{"compound": "alpha-Al2O3", "space_group": "R-3c", "system": "Au on Al's site, charge 0, spin 1, about C3 symmetry, nucleus: O with 3 Al at 1.84 to 2.00 Å and 1 Au at 2.16 Å, 2.16 Å from the atom with the most spin, mean of 3 alike", "method": "r2SCAN on HSE06 geometries", "nuclear quadrupole coupling constant of ¹⁷O [MHz]": 2.70, "Voronoi spin population of the atom [electrons]": 0.169}
{"compound": "ordered Hf0.5Zr0.5O2", "space_group": "Pc", "system": "complex of strontium at the hafnium position and carbon at the oxygen position (SrHf–CO), polar orthorhombic phase, Hf and Zr in alternate (001) planes, charge +1, spin 1/2, on the O site with 2 Hf and 2 Zr at a mean 2.19 Å, about C1 symmetry, nucleus: O with 1 Hf at 2.06 Å, 2 Zr at 2.11 to 2.26 Å and 1 Sr at 2.45 Å, 2.78 Å from the atom with the most spin", "method": "hybrid DFT (HSE06)", "remark": "this charge is never the stable one; the sign means little, as η is near 1", "nuclear quadrupole coupling constant of ¹⁷O [MHz]": 1.57, "η": 0.94}
{"compound": "monoclinic zirconia", "system": "complex of nitrogen at the oxygen position and aluminum at the zirconium position (NO–AlZr), charge +3, spin 1/2, on the O site with 3 Zr at a mean 2.09 Å, about C1 symmetry, nucleus: O with 1 N at 1.35 Å and 2 Zr at 2.19 to 2.31 Å, 1.35 Å from the atom with the most spin", "method": "r2SCAN on HSE06 geometries", "nuclear quadrupole coupling constant of ¹⁷O [MHz]": -12.5, "Voronoi spin population of the atom [electrons]": 0.115}
{"compound": "alpha-quartz silica", "space_group": "P3221", "system": "complex of nitrogen at the oxygen position and hafnium at the silicon position (NO–HfSi), charge +1, spin 1, about C1 symmetry, nucleus: O with 2 Si at 1.59 to 1.62 Å, 2.72 Å from the atom with the most spin", "method": "r2SCAN on HSE06 geometries", "nuclear quadrupole coupling constant of ¹⁷O [MHz]": -4.95, "Voronoi spin population of the atom [electrons]": 0.038}
{"compound": "hafnium silicate (HfSiO4)", "space_group": "I41/amd", "system": "complex of silicon on the hafnium site and nitrogen at the oxygen position (SiHf–NO), charge 0, spin 1/2, about Cs symmetry, nucleus: O with 1 Si at 1.63 Å and 2 Hf at 2.11 to 2.27 Å, 2.92 Å from the atom with the most spin, mean of 2 alike", "method": "PBEsol on HSE06 geometries", "remark": "the sign means little, as η is near 1", "nuclear quadrupole coupling constant of ¹⁷O [MHz]": -2.53}
{"compound": "rutile germanium dioxide", "system": "silver at the germanium position (AgGe), charge 0, spin 1/2, about D2h symmetry, nucleus: O with 3 Ge at 1.86 to 1.89 Å, 4.38 Å from the atom with the most spin, mean of 2 alike", "method": "r2SCAN on HSE06 geometries", "nuclear quadrupole coupling constant of ¹⁷O [MHz]": 7.72, "Voronoi spin population of the atom [electrons]": 0.024}
{"compound": "periclase (magnesium oxide)", "system": "complex of titanium at the magnesium position and boron at the magnesium position (TiMg–BMg), charge 0, spin 3/2, about C1 symmetry, nucleus: O with 1 B at 1.54 Å and 5 Mg at 2.08 to 2.37 Å, 3.49 Å from the atom with the most spin", "method": "r2SCAN on HSE06 geometries", "remark": "a state with opposed spins is lower; the ground state is unsure", "nuclear quadrupole coupling constant of ¹⁷O [MHz]": -4.25, "Voronoi spin population of the atom [electrons]": 0.044}
{"compound": "wurtzite zinc oxide", "space_group": "P63mc", "system": "complex of nitrogen at the oxygen position and silver at the zinc position (NO–AgZn), charge +2, spin 1, about Cs symmetry, nucleus: O with 3 Zn at 1.92 to 1.94 Å and 1 Ag at 2.25 Å, 3.24 Å from the atom with the most spin, mean of 2 alike", "method": "r2SCAN on HSE06 geometries", "nuclear quadrupole coupling constant of ¹⁷O [MHz]": 2.10, "Voronoi spin population of the atom [electrons]": 0.041}
{"compound": "antiferrodistortive strontium titanate", "system": "chromium at the titanium position (CrTi), charge -1, spin 3/2, about C1 symmetry, nucleus: O with 1 Ti at 1.87 Å, 1 Cr at 1.98 Å and 3 Sr at 2.67 to 2.76 Å, 1.98 Å from the atom with the most spin, mean of 3 alike", "method": "r2SCAN on HSE06 geometries", "remark": "some of the distortion may be the host's own; its structure isn't quite that of the measured centre", "nuclear quadrupole coupling constant of ¹⁷O [MHz]": -1.76, "Voronoi spin population of the atom [electrons]": 0.021}
{"compound": "beta-gallium oxide", "space_group": "C2/m", "system": "complex of magnesium at the gallium position and magnesium at the gallium position (MgGa–MgGa), charge +1, spin 3/2, on the Ga site with 6 O at a mean 2.00 Å and the Ga site with 6 O at a mean 2.00 Å, about C1 symmetry, nucleus: O with 2 Ga at 1.90 Å and 1 Mg at 2.11 Å, 4.93 Å from the atom with the most spin", "method": "r2SCAN on HSE06 geometries", "nuclear quadrupole coupling constant of ¹⁷O [MHz]": -6.09, "Voronoi spin population of the atom [electrons]": 0.545}
{"compound": "bixbyite indium oxide", "space_group": "Ia-3", "system": "technetium at the indium position (TcIn), charge +3, spin 1/2, on the In site with 6 O at a mean 2.19 Å, about C2 symmetry, nucleus: O with 4 In at 2.12 to 2.24 Å, 4.2 Å from the atom with the most spin, mean of 2 alike", "method": "r2SCAN on HSE06 geometries", "nuclear quadrupole coupling constant of ¹⁷O [MHz]": -1.14, "Voronoi spin population of the atom [electrons]": 0.008}
{"compound": "HfO2", "space_group": "Pca21", "system": "F on O's site next to Y on Hf's site, charge -1, spin 1/2, on the O site with 3 Hf at a mean 2.10 Å, about C1 symmetry, nucleus: O with 3 Hf at 2.05 to 2.17 Å and 1 Y at 2.91 Å, 2.17 Å from the atom with the most spin", "method": "r2SCAN on HSE06 geometries", "remark": "this charge is never the stable one; the electron may be partly the host's own", "nuclear quadrupole coupling constant of ¹⁷O [MHz]": 1.62, "Voronoi spin population of the atom [electrons]": 0.069}
{"compound": "hexagonal lanthanum oxide", "system": "yttrium at the lanthanum position (YLa), charge +1, spin 1/2, about C1 symmetry, nucleus: O with 5 La at 2.77 to 2.85 Å, 1 Y at 2.92 Å and 6 O at 2.96 to 3.14 Å, with the most spin", "method": "r2SCAN on HSE06 geometries", "nuclear quadrupole coupling constant of ¹⁷O [MHz]": -12.7, "Voronoi spin population of the atom [electrons]": 0.698}
{"compound": "rutile titanium dioxide", "space_group": "P42/mnm", "system": "oxygen vacancy (VO), charge 0, spin 1, about C1 symmetry, nucleus: O with 3 Ti at 1.88 to 1.98 Å, 8.35 Å from the atom with the most spin", "method": "DD-PBE0 on HSE06 geometries", "remark": "the sign means little, as η is near 1", "nuclear quadrupole coupling constant of ¹⁷O [MHz]": 1.08}
{"compound": "bixbyite yttrium oxide", "system": "complex of an oxygen vacancy and silicon at the yttrium position (VO–SiY), charge +2, spin 1/2, on the Y site with 6 O at a mean 2.28 Å, about C1 symmetry, nucleus: O with 4 Y at 2.20 to 2.36 Å, 6.06 Å from the atom with the most spin", "method": "r2SCAN on HSE06 geometries", "nuclear quadrupole coupling constant of ¹⁷O [MHz]": -0.81, "Voronoi spin population of the atom [electrons]": 0.011}